Simulation summary

| Formula | Symmetry | Case | Theory | Remark | Specific surface energy [J/m2] |
|---|---|---|---|---|---|
| SrMg2Rh2(100) | P4/mbm, No. 127 | 3.9 Å film | DFT-HSE06 | doubtful: it includes the strain energy of another functional's geometry | 1.13 |
| NdAuSb2(100) | P4/nmm, No. 129 | 6.6 Å film | DFT-PBEsol | - | 0.90 |
| RuAl6Si2(10-10) | P-62m, No. 189 | 11.7 Å film | HISS | doubtful: it includes the strain energy of another functional's geometry | 0.79 |
| La6GeTe3S2(010) | C2/m, No. 12 | 19.3 Å film | HISS | doubtful: it includes the strain energy of another functional's geometry | 0.80 |
| TiCoAl4(010) | Amm2, No. 38 | 7.8 Å film | DFT-PBEsol | - | 1.70 |
| Sc2ZrIn(100) | I-4m2, No. 119 | 4.3 Å film | MACE-MPA-0 (machine-learned potential) | - | 1.10 |
| Au3Cu | I4/mmm | (100) surface, 5.9 Å film | EAM (force field) | - | 1.17 |
| PdNiCu2 | R-3m | (10-10) surface, 4.5 Å film | WC | doubtful: it includes the strain energy of another functional's geometry | 2.27 |
| BaCuGa3(100) | I4mm, No. 107 | 6.6 Å film | DFT-r2SCAN | - | 0.83 |
| Bi3PS3(010) | P21/m, No. 11 | 6.1 Å film | DFT-PBEsol | - | 0.64 |
| Sc4SnC2Se | P-6m2 | (11-20) surface, 5.1 Å film | DFT-HSE06 | doubtful: it includes the strain energy of another functional's geometry | 1.59 |
| Rh2Cu2Zn3 | R-3m | (0001) surface, 12.0 Å film | DFT-PBEsol | - | 1.63 |
| Pt8Ni(100) | I4/mmm, No. 139 | 8.2 Å film | EAM (force field) | - | 2.53 |
| BaRh2Sn | P63/mmc | (10-10) surface, 3.9 Å film | PET-OMAD-S (machine-learned potential) | - | 1.22 |
| NbCo(10-10) | P63/mmc, No. 194 | 12.9 Å film | DFT-r2SCAN | - | 2.83 |
| CsAuF6 | R-3m | (11-20) surface, 16.1 Å film | DFT-r2SCAN | - | 0.09 |
| MgCd5Te6(010) | Cm, No. 8 | 13.7 Å film | r²SCAN+D3(BJ)-ATM | - | 0.36 |
| RuCoCuAl(110) | F-43m, No. 216 | 8.2 Å film | MACE-MPA-0 (machine-learned potential) | - | 1.76 |
| rutile MoO2 | P42/mnm | (110) surface, 6.9 Å film | HISS | doubtful: it includes the strain energy of another functional's geometry | 1.39 |
| CoNi4(001) | I4/m, No. 87 | 5.2 Å film | r²SCAN+rVV10 | - | 2.87 |
| zinc diarsenide (ZnAs2) | P43212, No. 96 | (100) slab, 8.0 Å film | MS0 | doubtful: it includes the strain energy of another functional's geometry | 0.79 |
| SrCuPtGe2(100) | I-4m2, No. 119 | 8.6 Å film | DFT-PBEsol | - | 0.98 |
| Ca2MgNi2(100) | Immm, No. 71 | 6.2 Å film | WC | - | 1.26 |
| URuB4 | Cmmm | (010) surface, 14.0 Å film | WC | doubtful: it includes the strain energy of another functional's geometry | 3.12 |
| HgZn2Te3(010) | Imm2, No. 44 | 6.6 Å film | DFT (LDA) | - | 0.41 |
| In4GaP4As(100) | Imm2, No. 44 | 6.2 Å film | DFT-HSE06 | - | 0.71 |
| cubic BAs | F-43m | (110) surface, 22.0 Å film | LAK | doubtful: it includes the strain energy of another functional's geometry | 1.62 |
| IrCo2 | C2/m | (100) surface, 8.9 Å film | DFT-PBEsol | - | 3.06 |
| Pt4Cu(10-11) | R-3m, No. 166 | 9.4 Å film | MEAM (force field) | - | 2.00 |
| FeIr2Ni8 | C2/m | (110) surface, 6.8 Å film | DFT-HSE06 | doubtful: it includes the strain energy of another functional's geometry | 2.29 |
| Y2Pd2Au | P4/mbm | (100) surface, 7.4 Å film | DFT-PBEsol | - | 1.42 |
| MgY2Ga2(100) | P4/mbm, No. 127 | 7.3 Å film | PET-OMAD-S (machine-learned potential) | - | 1.26 |